WMoSSe3, neutral Se vacancy (site 2 of 3) in a sheet, 36-atom cell, from the pure elements
functional: r2SCAN
ΔE_f: 2.8 eV